Compound  Symmetry  Case  Functional  Remark  Surface energy [J/m2]  expt.
CdAl2  Immm  (100) surface, 13.0 Å film  GGA-PBEsol  -  0.8  -
SrCsBr₃(100) surface  Pnma, No. 62  8.4 Å thin film  revPBE+D3(BJ)  doubtful: it includes the strain energy of another functional's geometry  0.3  -
A-type Gd₂O₃(0001) surface  -  11.7 Å thin film  SevenNet-0 (machine-learned potential)  -  0.8  -
wurtzite GaP  P63mc  (10-10) surface, 10.0 Å film  PBE+D3(BJ)  doubtful: it includes the strain energy of another functional's geometry  0.9  GaP (zinc-blende, F-43m): surface energy 1.9 J/m² ((110) face)
NbTiB₂(100) surface  Pmn2₁, No. 31  6.2 Å thin film  PET-MAD-S 1.6 (machine-learned potential)  -  3.5  -
AlGa₄InN₆(010) surface  Cm, No. 8  9.8 Å thin film  r2SCAN+D3(BJ)-ATM  -  2.0  -
PtRuNb₂(110) surface  P4/mmm, No. 123  8.1 Å thin film  rev-vdW-DF2  doubtful: it includes the strain energy of another functional's geometry  2.6  -
TiZrO₄(001) surface  P2₁, No. 4  15.4 Å thin film  r²SCAN  -  2.5  -
Al₂GaP₃(11-20) surface  P3m1, No. 156  7.7 Å thin film  GGA-PBE  -  0.8  -
TaScO₄(100) surface  Cmmm, No. 65  13.3 Å thin film  GGA-PBEsol  -  1.8  -
In₅P₃Sb₂(11-20) surface  R3m, No. 160  4.3 Å thin film  GGA-PBE  doubtful: it includes the strain energy of another functional's geometry  0.3  -
wurtzite CdTe(11-20) surface  -  6.9 Å thin film  r²SCAN  -  0.3  -